First-principles data

Task: estimate the RPBE//rev-vdW-DF2 result for the reaction ZnF* → Zn* + F* on Rh(111).
Answer: activation barrier from the adsorbed reactant 0.94 eV

Task: estimate the rev-vdW-DF2 result for the surface reaction AlI3_ads → AlI2_ads + I_ads on IrAl(110), Al/Ir termination (remark: this method missed its lab check; it probably has a faster way to split).
Answer: activation barrier from the adsorbed reactant 0.03 eV and energy of the transition state relative to the gas-phase reactant -3.23 eV

Q: What does r²SCAN+rVV10//rev-vdW-DF2 give for the reaction PtF3* → PtF2* + F* on Si-terminated PtSi(011) (axes b < a < c) (remark: the same calculation in rev-vdW-DF2 missed its lab check)?
A: The activation barrier from the adsorbed reactant is 0.03 eV.

Q: What does RPBE//rev-vdW-DF2 give for the reaction Co(acac)2* → Co(CH3C(O)CHC(CH2)O)(acac)* + H* on Al/Co-terminated CoAl(110) (acac: acetylacetonate) (remark: the reactant is unbound in this method, so this means little; the top lies below the separated reactants or products)?
A: The activation barrier from the adsorbed reactant is -0.20 eV.

Q: What does rev-vdW-DF2 give for the reaction cyclo[C(CH2CH3)CH2CH2CHCH]* → EtCpH* + H* on Al/Ni-terminated NiAl(110) (EtCpH: 1-ethylcyclopentadiene) (remark: this method missed its lab check)?
A: The activation barrier from the adsorbed reactant is 0.65 eV.

Task: estimate the rev-vdW-DF2 result for the reaction Al(N(CH3)2)3Br* → Al(N(CH3)2)2Br* + N(CH3)2* on Al-terminated γ-TiAl(110) (remark: this method missed its lab check).
Answer: activation barrier from the adsorbed reactant 0.58 eV

Q: What does RPBE//rev-vdW-DF2 give for the reaction Ti(N(CH3)2)2* → Ti(N(CH3)2)* + N(CH3)2* on Si-terminated TiSi(210) (axes b < c < a) (remark: the saddle has no imaginary mode on a rigid slab; the top lies below the separated reactants or products)?
A: The activation barrier from the adsorbed reactant is 0.91 eV.

Q: What does r²SCAN+rVV10//rev-vdW-DF2 give for the reaction Si(CH3)2(N(C(CH3)(NCH3))(CH3))* → Me-amd* + Si(CH3)2* on Ru(0001) (Me-amd: N,N'-dimethylacetamidinate) (remark: the same calculation in rev-vdW-DF2 missed its lab check)?
A: The activation barrier from the adsorbed reactant is 0.40 eV.

Q: What does rev-vdW-DF2 give for the reaction MoO(PhEt)* → MoO* + PhEt* on Mo(111) (PhEt: ethylbenzene) (remark: this method missed its lab check)?
A: The activation barrier from the adsorbed reactant is 0.79 eV.

Task: estimate the r²SCAN+rVV10//rev-vdW-DF2 result for the reaction Ti(N(CH3)2)3(NH2)(Cp)* → Ti(N(CH3)2)3Cp(NH)* + H* on N/Ti-terminated TiN(100) (remark: the same calculation in rev-vdW-DF2 missed its lab check).
Answer: activation barrier from the adsorbed reactant 1.08 eV

Task: estimate the rev-vdW-DF2 result for CH3(ads) → CH2(ads) + H(ads) on the Ir(211) surface (remark: this method missed its lab check).
Answer: activation barrier from the adsorbed reactant 0.16 eV

Q: What does optB88-vdW//rev-vdW-DF2 give for the reaction TaH(Cp)* → Ta(Cp)* + H* on N-terminated ε-TaN(10-11) (remark: the same calculation in rev-vdW-DF2 missed its lab check)?
A: The activation barrier from the adsorbed reactant is 0.57 eV.

Q: What does r²SCAN+rVV10//rev-vdW-DF2 give for the splitting of adsorbed MoCl4 into adsorbed MoCl3 and one chlorine adatom on the silicon-terminated (10-11) plane of hexagonal MoSi2 (remark: the same calculation in rev-vdW-DF2 missed its lab check; the surface itself rearranges; the barrier may be too low, as DFT didn't follow the whole path)?
A: The activation barrier from the adsorbed reactant is 0.19 eV and the energy of the transition state relative to the gas-phase reactant is -2.28 eV.

Q: What does RPBE//rev-vdW-DF2 give for the CH3NCHC(CH2)OH* → CH3NCHC(CH2)O* + H* step on the Ni-terminated δ-Ni2Si(100) slab (axes b < a < c)?
A: The activation barrier from the adsorbed reactant is 1.02 eV and the energy of the transition state relative to the gas-phase reactant is 0.24 eV.

Q: What does optB88-vdW//rev-vdW-DF2 give for SiH2Cl2(ads) → SiHCl2(ads) + H(ads) on Si-terminated NiSi2(111) (remark: the same calculation in rev-vdW-DF2 missed its lab check)?
A: The activation barrier from the adsorbed reactant is 0.54 eV and the energy of the transition state relative to the gas-phase reactant is 0.10 eV.

Task: estimate the rev-vdW-DF2 result for scission of surface-bound CHCHCCHCH into surface-bound CHCHCCH and CH on the Co/Si termination of CoSi2(110) (remark: this method missed its lab check).
Answer: activation barrier from the adsorbed reactant 1.81 eV

Q: What does optB88-vdW//rev-vdW-DF2 give for the reaction AlH2(Me-amd)* → AlH(Me-amd)* + H* on Al-terminated RuAl(100) (Me-amd: N,N'-dimethylacetamidinate) (remark: the same calculation in rev-vdW-DF2 missed its lab check)?
A: The activation barrier from the adsorbed reactant is 1.12 eV and the energy of the transition state relative to the gas-phase reactant is -1.37 eV.

Q: What does RPBE//rev-vdW-DF2 give for CF2C(O)CC(CF)O(ads) → CF2C(O)CCO(ads) + CF(ads) on Cu(111)?
A: The activation barrier from the adsorbed reactant is 1.17 eV.

Task: estimate the rev-vdW-DF2 result for CH3C* → CH3* + C* on Hf/N-terminated HfN(100) (remark: this method missed its lab check; the program warned about an electronic state).
Answer: activation barrier from the adsorbed reactant 1.37 eV

Q: What does rev-vdW-DF2 give for SiHCl(ads) → SiCl(ads) + H(ads) on the Co(0001) surface (remark: this method missed its lab check; the path may rise further; only an estimate, as no saddle converged; further bonds break past the saddle)?
A: The activation barrier from the adsorbed reactant is 0.38 eV.

Task: estimate the r²SCAN+rVV10//rev-vdW-DF2 result for scission of CH3CH2CH3* into CH3CH2CH2* and H* on Si-terminated MnP-type RhSi(011) (cell axes ordered b < a < c) (remark: the same calculation in rev-vdW-DF2 missed its lab check).
Answer: activation barrier from the adsorbed reactant 1.13 eV and energy of the transition state relative to the gas-phase reactant 0.72 eV

Q: What does r²SCAN+rVV10//rev-vdW-DF2 give for C2H4* → 2 CH2* on Si-terminated Mo5Si3(110) (remark: the same calculation in rev-vdW-DF2 missed its lab check)?
A: The activation barrier from the adsorbed reactant is 1.55 eV and the energy of the transition state relative to the gas-phase reactant is -0.07 eV.

Task: estimate the rev-vdW-DF2 result for the reaction CH2CH* → C2H2* + H* on Si-terminated TaSi2(10-12) (remark: this method missed its lab check).
Answer: activation barrier from the adsorbed reactant 0.63 eV

Task: estimate the rev-vdW-DF2 result for the elementary step CH2NH2* + * → CH2* + NH2* on Al-terminated Al3Ta(110) (remark: this method missed its lab check).
Answer: activation barrier from the adsorbed reactant 1.55 eV

Task: estimate the r²SCAN+rVV10//rev-vdW-DF2 result for the reaction CH3C(CH2)CH2* → tmm* + H* on Al-terminated θ-CuAl2(001) (tmm: trimethylenemethane) (remark: the same calculation in rev-vdW-DF2 missed its lab check).
Answer: activation barrier from the adsorbed reactant 1.14 eV

Q: What does RPBE//rev-vdW-DF2 give for the reaction SiI2N(C(CH3)(NCH3))(CH3)* → SiIN(C(CH3)(NCH3))(CH3)* + I* on Sc/Si-terminated ScSi(010) (axes c < a < b) (remark: the program warned about an electronic state; the saddle is mainly another motion than the bond's breaking)?
A: The activation barrier from the adsorbed reactant is 0.06 eV.

Q: What does RPBE//rev-vdW-DF2 give for Mo(NH3)(CO)(ad) → Mo(NH2)(CO)(ad) + H(ad) on β-Mo2N(001) (Mo/N-terminated)?
A: The activation barrier from the adsorbed reactant is 1.29 eV.

Q: What does optB88-vdW//rev-vdW-DF2 give for Al(CH3CH(CH2)CH3)3Br* → Al(CH3CH(CH2)CH3)2Br* + CH3CH(CH2)CH3* on the Al/Sc-terminated Al3Sc(111) surface (remark: the same calculation in rev-vdW-DF2 missed its lab check)?
A: The activation barrier from the adsorbed reactant is 0.61 eV.

Task: estimate the rev-vdW-DF2 result for the dissociation of adsorbed SiIN(CH3)2 into adsorbed N(CH3)2 and SiI on Si-terminated C49 TiSi2(021) (lattice parameters a < c < b) (remark: this method missed its lab check).
Answer: activation barrier from the adsorbed reactant 0.27 eV

Task: estimate the optB88-vdW//rev-vdW-DF2 result for the reaction Zr(CH2)* → Zr* + CH2* on Si-terminated ZrSi2(021) (axes c < a < b) (remark: the same calculation in rev-vdW-DF2 missed its lab check).
Answer: activation barrier from the adsorbed reactant 0.79 eV

Task: estimate the rev-vdW-DF2 result for C2H4(ads) → CH2CH(ads) + H(ads) on Si-terminated tetragonal WSi2(112) (remark: this method missed its lab check).
Answer: activation barrier from the adsorbed reactant 1.18 eV and energy of the transition state relative to the gas-phase reactant -0.22 eV